Calculated properties

ordered Sc2Se2.5S0.5 in C2/m
functional: r2SCAN meta-GGA
reflectivity (450 nm): 41 %
reflectivity (550 nm): 39 %
reflectivity (633 nm): 34 %
reflectivity (650 nm): 33 %

Ca5YIn6 in Immm
functional: r2SCAN meta-GGA
reflectivity (450 nm): 63 %
reflectivity (550 nm): 59 %
reflectivity (633 nm): 61 %
reflectivity (650 nm): 60 %